1. tetragonal tin monophosphide: r2SCAN meta-GGA electrical resistivity at 300 K 8 μΩ-cm
2. NbSiTe (P4/nmm, tetragonal), spin-orbit: if heavy: the Boltzmann equation for a metal (r²SCAN, scaled by Ziman's formula, with PBEsol's spin-orbit correction) phonon-limited resistivity at 77 K from the Ziman formula (r2SCAN, including any spin-orbit correction) 4.13 μΩ-cm
3. Y4Be4Al3Si (P-6m2, hexagonal): r2SCAN meta-GGA electrical resistivity at 300 K 46 μΩ-cm
4. Tl2HfSi3O9 (P63/m, hexagonal): r2SCAN meta-GGA r2SCAN-calculated ε_inf 3.48
5. Hf3Ti4GeO16 (P2/c, monoclinic): r2SCAN meta-GGA compression modulus 179 GPa
6. Cu2NiO2 (C2/c, monoclinic): r²SCAN+U maximum local magnetic moment 1.58 Bohr magnetons, net magnetization 0.00 T, magnetic energy difference ΔE = E_other − EFM (lowest-energy other order) -2 meV per magnetic atom
7. RbTiF5 (Imma, orthorhombic), (101)-oriented surface: r2SCAN meta-GGA surface energy 0.2 J/m²
8. HfNb2ON4 (Cmc21, orthorhombic): r2SCAN meta-GGA volume per atom 13 A^3/atom
9. MgAl10O16 (R3m): r2SCAN meta-GGA modulus of elasticity in shear 113 GPa, modulus of elasticity in tension 287 GPa
10. Mg2Al2Ge3Te3O20 (Cmm2, orthorhombic), temperature: 300, grain: 20: Boltzmann equation in PET-MAD, on a structure that the potential relaxed and DFT didn't mean phonon thermal conductivity κph at room temperature and 20 nm grain size from the Boltzmann transport equation with a machine-learned interatomic potential 5.31 W/(m K)
11. VWO4 (P-1), gap: HSE06, wavelength: 589, thickness: 500: an independent-particle absorption spectrum (r²SCAN+U, shifted to HSE06's gap) theoretical energy of the absorption threshold above the fundamental gap 0.14 eV, refractive index at a wavelength of 589 nm 2.52, birefringence at 589 nm 0.580
12. RbIrTaO6 (Imm2, orthorhombic): r2SCAN meta-GGA net magnetization 0.0 Bohr magnetons per atom